Computed values

PET-OMAD-S (machine-learned potential) predicts that Rh₃GeBi₂ (100) in Cmc2₁ (11.6 Å slab) has a surface energy per unit area of 0.71 J m⁻².
r²SCAN predicts that BaIrSbO₆ (112̄0) in P312 (5.3 Å slab) has a surface energy per unit area of 0.93 J m⁻².
LDA (VWN) predicts that Ir₂Ni (010) in Immm (12.9 Å slab) (remark: doubtful: it includes the strain energy of another functional's geometry) has a surface energy per unit area of 3.27 J m⁻².
r²SCAN+SOC predicts that HfZrBi (110) in I4mm (7.9 Å slab) (remark: doubtful: it includes the strain energy of another functional's geometry) has a surface energy per unit area of 1.25 J m⁻².
optPBE-vdW predicts that TiIr₅ (100) in Cmmm (7.6 Å slab) (remark: doubtful: it includes the strain energy of another functional's geometry) has a surface energy per unit area of 3.07 J m⁻².
MACE-MPA-0 (machine-learned potential) predicts that CoZnSn (010) in Ama2 (8.1 Å slab) has a surface energy per unit area of 1.15 J m⁻².
PBEsol predicts that the (010) surface of Ca4AuSnN2 in Amm2 (7.0 Å film) has a surface energy per unit area of 1.02 J m⁻².
PET-OMAD-S (machine-learned potential) predicts that the (010) surface of In2GaAl2As5 in Imm2 (6.2 Å film) has a surface energy per unit area of 0.67 J m⁻².